Calculated properties

| Crystal | Symmetry | Functional | Magnetic moment [μ_B/atom] |
|---|---|---|---|
| Sr3FeVReO9 | P-3m1 | r2SCAN | 0.27 |